Calculated properties

LAK on r2SCAN geometries predicts that wurtzite CdS (P63mc) with I on 1.39% of the S sites (2.8×10²⁰ cm⁻³) (periodic array of neutral dopants, at the undoped r2SCAN+rVV10 lattice, no spin-orbit coupling) (remark: not checked against measurements) has an E_V(doped) − E_V(undoped) with the host cores aligned of -0.013 eV, a remaining spectral weight at the top of the valence band of 98 %, an iodine character of the valence band edge of 0.3 %, a CBM energy of the doped crystal relative to the pristine CBM, after alignment at the host cores of -0.008 eV, an unfolded spectral weight of the conduction band minimum of 99 % and a fraction of the conduction band edge state on iodine of 0.4 %.

LAK on r2SCAN geometries gives a Zn atom (bonded to 4 O; 3.28 Å from the defect) at an O vacancy holding one H (charge +1; as H on metal; the missing O was bonded to 1 Ga and 3 Zn; nearest metals Zn at 1.8 Å, Zn at 1.8 Å, Zn at 2.7 Å, Zn at 2.9 Å and Ga at 2.9 Å) in amorphous InGaZnO_x (In/Ga/Zn molar ratio 1/3/6) (remark: such values missed their lab check; a learned potential made the glass; includes a lasting rearrangement of the glass) an electric quadrupole interaction constant C_Q(⁶⁷Zn) of 15.9 MHz.

PBEsol gives ZrO2 (polar orthorhombic, No. 29) doped with Sc on 6.25% of cation sites and H on 3.12% of anion sites (fully relaxed (zero stress), one Zr30Sc2O62H2 SQS realization, single ferroelectric domain, Voigt axes 1 ∥ long lattice vector and 3 ∥ P counted from fluorite) (remark: not checked against measurements) a stiffness coefficient C11 of 357 GPa, a stiffness coefficient C22 of 364 GPa, a stiffness coefficient C33 of 361 GPa, a stiffness coefficient C23 of 124 GPa, a stiffness coefficient C13 of 110 GPa and a stiffness coefficient C12 of 141 GPa.

HSE06 gives Ga on Al's site next to Ga on Al's site in α-Al2O3 [R-3c] (charge -1, spin 1/2, about C1 symmetry, nucleus: Al with 6 O at 1.80 to 1.99 Å, 3.72 Å from the atom with the most spin) (remark: this charge is never the stable one; the isotropic part lacks core polarization) an a_iso(²⁷Al) of 13.4 MHz and an axial part b of the aluminum-27 hyperfine interaction (A∥ = A_iso + 2b) of 0.57 MHz.

optB88-vdW on rev-vdW-DF2 geometries predicts that an ordered monolayer of the thiol C10H5F17S (R-SH → RS* + ½ H2, R = 1H,1H,2H,2H-perfluorodecyl) on Re(0001) (clean surface) (molecular coverage 2.54 nm⁻², 1 per periodic cell) (remark: not checked against measurements; noisy by about 0.05 eV) has a bare-surface work function Φ_0 of 5.25 eV.

r2SCAN molecular dynamics gives one impact of a neutral 25 eV H atom on unsupported ML h-BN (polar angle 0°, impact parameter 0.71 Å relative to the outermost B and 0.73 Å relative to the outermost N, 0 K, depth referenced to the highest host atom (negative above)) (remark: one trajectory, not a mean) a projectile d_NN (t = 5.3 fs) of 0.81 angstrom, a projectile d_NN (t = 6.4 fs) of 1.27 angstrom, a projectile d_NN (t = 7.4 fs) of 1.84 angstrom, a projectile d_NN (t = 8.4 fs) of 2.44 angstrom and a projectile d_NN (t = 9.4 fs) of 3.03 angstrom.

r2SCAN on HSE06 geometries gives a Mg_Ga-Zn_Ga pair in zinc-blende GaP [F-43m] (charge -1, spin 1/2, about Cs symmetry, nucleus: P with 2 Ga at 2.32 Å, 1 Zn at 2.36 Å and 1 Mg at 2.52 Å, with the most spin) (remark: probably depends on the cell's size) an atomic spin population (Voronoi partitioning) of 0.235 electrons.

r²SCAN gives a Ga atom (bonded to 4 O; 2.23 Å from the defect) at interstitial H (charge -1; as H on metal; nearest metals Ga at 1.5 Å, Ga at 2.2 Å, Ga at 2.6 Å, Ga at 3.2 Å and Ga at 3.3 Å) in amorphous In-Ga oxide (In:Ga = 1:5) (remark: not checked against measurements; a learned potential made the glass; usually not the lowest form at this charge; without the cell's charged background, about 0.2 eV higher per unit of positive charge; with the core hole its sign may differ) an initial-state gallium 1s core-electron binding energy minus its mean value in the film without defects of 0.02 eV and an initial-state Ga 1s core-level binding energy shift relative to the same atom in the defect-free structure of 0.17 eV.

rev-vdW-DF2 predicts that the band of the O-H stretch of OH bonded to Si and Zr (one mode per cell) at the reacting site before the step Zr-O-H* + HfCl4 → Zr-O-HfCl3* + HCl (earlier: ZrCl4 binds at O-H and loses Cl as HCl, then H2O replaces the grafted group's Cl with OH, releasing HCl (three times)) on OH-terminated α-cristobalite SiO2(101) with 4.9 single Si-OH groups per nm² (cell area 1.6 nm²) (remark: such values missed their lab check in r2SCAN+rVV10) has a harmonic vibrational frequency of 3581 cm⁻¹.

rev-vdW-DF2//r2SCAN+rVV10 predicts that the reaction Cu(CH3)* → Cu vacancy + Cu(CH3)(g) at a top Cu atom (originally bonded to 3 Cl) on CuCl surface with (110) orientation (1.60 nm² surface cell) (remark: not checked against measurements; the whole slab distorted, so it may not be the real surface) has an E_des of the etch product of 2.06 eV.

HSE06 at r2SCAN's lattice predicts that S on C's site next to interstitial F in 4H-SiC [P63mc] (4H polytype, charge 0, Cs symmetry) has a ⟨d(F–Si)⟩ over 3 Si neighbors of the defect F of 1.921 angstrom.

DD-RSH-CAM predicts that an As_Mg center in MgZnSe2 [P-4m2] (ordered phase of the alloy) has an upper limit of the stable charge-state range of 3 e and a lower end of the stable charge-state range of -1 e.

PW6B95-D3(BJ)//ωB97X-D3(BJ) predicts that the gas-phase oxidative addition Rh(C2H4)2(acac) + CH3OH → RhH(C2H4)2(CH3O)(acac) (acac: acetylacetonate) (remark: the same calculation in ωB97M-V missed its lab check on activation energies) has a singlet TS enthalpy relative to isolated reactants (T = 298 K) of 165.2 kJ/mol.

LAK on r2SCAN geometries gives an O atom (bonded to 2 Ga and 2 Zn; to 2 Ga and 1 Zn without the defect; 2.50 Å from the defect) at an O vacancy with one H 2.2 Å away (charge -1; as H on metal; the missing O was bonded to 1 Ga and 3 Zn; the metals nearest to the vacant site are Ga at 1.5 Å, Zn at 1.7 Å, Zn at 1.8 Å, Zn at 2.0 Å and Ga at 3.3 Å) in amorphous ternary oxide containing gallium and zinc in a mole ratio of 1 to 1 (remark: such values missed their lab check; a learned potential made the glass; metals trap two of the electrons) a NQCC C_Q for ¹⁷O of 4.56 MHz.

rev-vdW-DF2 gives the reaction CH3OH* → CH3O* + H* on Ru(0001) precovered with 1.9 chd per nm² (1.59 nm² cell, chd: 1,3-cyclohexadiene) (remark: this method missed its lab check on clean surfaces' barriers; the clean surface's cell may differ in width) a ΔΔE_TS (covered − clean, each vs. gas phase) of -0.03 eV.

HSE06 (relaxed in HSE06) predicts that one H sitting in an O vacancy of amorphous Sn-Zn oxide having Sn:Zn = 2:1 (mean across sites, E_F at CBM, reservoirs ½O2 and ½H2) (remark: a learned potential made the glass; not checked against measurements; some of its traps are shallow in r2SCAN, and may ionise in a larger cell; at some sites another trap is over 1 eV lower) has an E_f (q = -1) of 4.20 eV.

r2SCAN+rVV10 predicts that monolayer Ge2STe in the SnS structure, Ge and S on top, Ge and Te at the bottom (relaxed from a polar start) (remark: not checked against measurements; another form is lower than the polar one) has a minimum bond length d(Ge–S) for Ge in 5-fold coordination of 2.36 angstrom, a max. Ge-S distance (Ge CN = 5) of 3.57 angstrom, a minimum bond length d(Ge–Te) for Ge in 5-fold coordination of 2.74 angstrom and a max. Ge-Te distance (Ge CN = 5) of 3.28 angstrom.

r²SCAN predicts that an In atom (bonded to 6 O; 3.73 Å from the defect) at an O vacancy holding one H (charge -1; as H on metal; the missing O was bonded to 1 In, 1 Ga and 2 Zn; nearest metals Ga at 1.7 Å, Zn at 1.9 Å, In at 2.1 Å, Zn at 2.2 Å and Zn at 3.4 Å) in a-InGaZnO4 (cooling rate 270 K/ps) (remark: not checked against measurements; a learned potential made the glass; metals trap two of the electrons, and in HSE06 such forms are almost never as stable as charge +1; without the cell's charged background, about 0.2 eV higher per unit of positive charge; with the core hole its sign may differ) has an initial-state indium 1s core-electron binding energy minus its mean value in the film without defects of 0.05 eV and an initial-state In 1s core-level binding energy shift relative to the same atom in the defect-free structure of 0.19 eV.

r2SCAN on r2SCAN+rVV10 geometries gives a Cl atom (in Cl5Si2; bonded to Si; one of 4 alike) of the adsorbed product of the step O-H* + Si2Cl6 → O-Si(SiCl3)Cl2* + HCl (SiCl3 = trichlorosilyl) on hydroxylated (010) surface of β-Ga2O3 with OH densities of 5.8 nm⁻² (terminal) and 5.8 nm⁻² (bridging) (adsorbed at an areal density of 0.73/nm²) (remark: the product may have lower forms) a ground-state QTAIM charge of Cl of -0.73 e, a Bader charge of Cl with the core hole (hole charge included) of 0.03 e, a Bader electrons gained by the adsorbate upon core-hole creation (overestimates the charge transfer) of 0.12 and a CLS_max − CLS_min for Cl 2p3/2 over like atoms (initial state) of 0.45 eV.

r2SCAN+rVV10 predicts that the reaction O-H* + HfCl4 → O-HfCl3* + HCl (first ligand exchange) on hydroxylated m-HfO2(-111) (2.3 terminal OH, 2.3 bridging OH and 2.3 H2O nm⁻²) (1.31 nm² supercell) (remark: not checked against measurements; other bonds change too) has a ΔE_rxn (separated reactants → separated products) of -1.36 eV.

HSE06 on r2SCAN geometries predicts that an O atom (bonded to 3 In and 1 Zn; 2.85 Å from the defect) at an O vacancy holding one H (charge +1; as H on metal; the missing O was bonded to 2 In and 2 Zn; nearest metals Zn at 1.8 Å, In at 2.0 Å, In at 2.5 Å, Zn at 2.7 Å and In at 3.5 Å) in amorphous InGaZnO_x (In/Ga/Zn molar ratio 2/1/3) (remark: such values missed their lab check; a learned potential made the glass) has a NQCC C_Q for ¹⁷O of 1.83 MHz.

HSE06 on r2SCAN geometries predicts that an O atom (bonded to 1 In, 1 Ga and 2 Zn; 3.34 Å from the defect) at an O vacancy (charge +2; the missing O was bonded to 2 In and 1 Ga; nearest metals Ga at 2.0 Å, In at 2.2 Å, In at 2.5 Å, Ga at 3.3 Å and Zn at 3.6 Å) in amorphous InGaZnO_x (In/Ga/Zn molar ratio 2/1/2) (remark: such values missed their lab check; a learned potential made the glass; includes a lasting rearrangement of the glass) has a NQCC C_Q for ¹⁷O of 2.62 MHz.

HSE06 predicts that a Mo_i center in Bi3SbTe6 [R-3m] (ordered phase of the alloy) (remark: a lower state may be missing; this method missed its lab check) has an upper limit of the stable charge-state range of 3 e and a lower end of the stable charge-state range of 0.00 e.

HSE06//r2SCAN+rVV10 gives the removal of one surface atom as AlF3(g) on initially bare AlN(10-10), after adsorbing 8.6 F per nm² (0.93 nm² cell) (remark: not checked against measurements; a rebuilt layer, which a real surface needn't reach; an upper bound) an energy required for removal at the least strongly held site found, any ligands being taken from the surface of 4.95 eV.

HSE06 gives Cr on Ti's site in anatase TiO2 [I41/amd] (charge +2, spin 1, about Cs symmetry, nucleus: O with 1 Cr at 2.01 Å and 2 Ti at 2.13 to 2.24 Å, 2.01 Å from the atom with the most spin) (remark: a lower, rearranged state exists; the ground state is unsure) a principal component of A(¹⁷O) with the smallest absolute value of 38.1 MHz, a ¹⁷O principal hyperfine coupling constant (middle by magnitude) of 38.7 MHz, a principal component of A(¹⁷O) with the largest absolute value of -157 MHz and a core-polarisation term of the isotropic ¹⁷O HFCC of 55.9 MHz.

r2SCAN+rVV10 predicts that the band of the C-H stretch of CH3 bonded to N (the higher in wavenumber of 2 such; 2 modes per cell) at the reacting site before the step NMe2* → MeN=CH2* + H* (earlier: NMe2 is adsorbed alone) on bare (110)-oriented Mo (cell area 1.1 nm²) has an average length of the bonds undergoing the stretching vibration of 1.099 angstrom and a Cartesian force constant of the bonded pair projected onto the bond axis of 28.1 eV/Å².

LAK on r2SCAN geometries predicts that an O atom (bonded to 1 In, 1 Ga and 1 Zn; 2.86 Å from the defect) at interstitial H (charge -1; as H on metal; nearest metals Ga at 1.7 Å, In at 2.1 Å, Zn at 3.5 Å, Ga at 3.6 Å and Ga at 3.8 Å) in amorphous InGaZnO_x (In/Ga/Zn molar ratio 1/2/1) (remark: such values missed their lab check; a learned potential made the glass; usually not the lowest form at this charge; includes a lasting rearrangement of the glass) has a NQCC C_Q for ¹⁷O of 4.94 MHz.

r2SCAN+rVV10 gives polar o-HfO2 co-doped on the cation sublattice with Ba (3.12%) and Nb (6.25%) (stress-free, single Hf29Nb2BaO64 special quasirandom structure, collective polarization reversal through the nonpolar tetragonal intermediate) an average anion displacement relative to the cations of 0.579 angstrom and a path-averaged effective charge of an anion of -1.95 e.

LAK on r2SCAN geometries predicts that an O atom (bonded to 3 Ga; 2.63 Å from the defect) at an O vacancy (charge +2; the missing O was bonded to 3 Ga; nearest metals Ga at 1.5 Å, Ga at 2.0 Å, Ga at 2.8 Å, Ga at 3.0 Å and Ga at 3.4 Å) in amorphous ternary oxide containing gallium and zinc in a mole ratio of 5 to 1 (remark: such values missed their lab check; a learned potential made the glass) has a NQCC C_Q for ¹⁷O of 4.43 MHz.

a collision-limit estimate on r2SCAN-D4//PBE0-D3(BJ) gives the gas-phase reaction Ru(CO)4(SMe2) → Ru(CO)4 + Me2S (remark: not checked against measurements) a maximum possible log10 k∞ at 200 °C, k∞ in s⁻¹ of 6.4, a maximum possible log10 k∞ at 300 °C, k∞ in s⁻¹ of 8.6 and a maximum possible log10 k∞ at 400 °C, k∞ in s⁻¹ of 10.1.

r²SCAN gives an O atom (bonded to 3 In; 3.22 Å from the defect) at interstitial H (charge -1; as a hydroxyl; nearest metals In at 2.4 Å, Zn at 2.4 Å, In at 2.5 Å, Ga at 2.6 Å and In at 3.1 Å) in amorphous InGaZnO_x (In/Ga/Zn molar ratio 3/2/1) (remark: not checked against measurements; a learned potential made the glass; metals trap two of the electrons, and in HSE06 such forms are almost never as stable as charge +1; without the cell's charged background, about 0.2 eV higher per unit of positive charge; with the core hole its sign may differ) an initial-state oxygen 1s core-electron binding energy minus its mean value in the film without defects of -0.26 eV and an initial-state O 1s core-level binding energy shift relative to the same atom in the defect-free structure of 0.10 eV.

r²SCAN gives interstitial H near the Si3N4/Al0.25Ga0.75N interfaces on both polar faces (in amorphous Si3N4, 0.1 Å from interface 2 with N-face Al0.25Ga0.75N(000-1), bonded to 1 N in charge state +1 and to 1 Si in charge state -1) (remark: one site in one model; the same calculation in HSE06 missed its lab check) an E_t − E_v (+1/-1), Al0.25Ga0.75N of 2.59 eV.